First-principles data

| Crystal | Space group | Case | Theory | Result |
|---|---|---|---|---|
| CoFe3Mn3Pt | Pmm2, orthorhombic | - | r2SCAN meta-GGA | density of states within about 0.4 eV of the Fermi level 0.855 states/eV per atom; spin polarisation near the Fermi level -12.61 %; largest spin moment on one atom 3.279 μB |
| LaSc3Zn4 | P4/mmm, tetragonal | neutral La_i defect, 32-atom cell | r²SCAN+SOC | density of states within about 0.4 eV of the Fermi level 0.783 states/eV per atom |
| Al4Nb2Ni3Ru3 | P1, triclinic | neutral Nb_Ru defect (site 1 of 3), 36-atom cell | r²SCAN+rVV10 | density of states within about 0.4 eV of the Fermi level 0.479 states/eV per atom |
| SrNi3Si2 | P63/mmc | neutral Si vacancy, 36-atom cell | r2SCAN meta-GGA | density of states within about 0.4 eV of the Fermi level 0.511 states/eV per atom |
| Ga2Pt9Y | P4/mmm, tetragonal | neutral Vac_Pt defect (site 2 of 4), 24-atom cell | HSE06 hybrid DFT | density of states within about 0.4 eV of the Fermi level 0.444 states/eV per atom |
| ordered Ge2.5Si1.5C3 | Cm, monoclinic | Sb_Ge defect (site 4 of 5), 1 in 15 | GGA-PBEsol | density of states within about 0.4 eV of the Fermi level 0.146 states/eV per atom |
| B2 CoFe | - | Ru_Co defect, 1 in 16 | r2SCAN meta-GGA | density of states within about 0.4 eV of the Fermi level 0.454 states/eV per atom; spin polarisation near the Fermi level -40.34 %; net spin moment of the cell 75.52 μB; largest spin moment on one atom 3.003 μB |
| Al4MgPd3Y2 | P-4m2, tetragonal | - | HSE06 hybrid DFT | density of states within about 0.4 eV of the Fermi level 0.481 states/eV per atom |